First-principles data

r2SCAN meta-GGA predicts that monoclinic Sb1 Ti5(11-2) surface in C2/m has a surface energy of 1.7 J/m².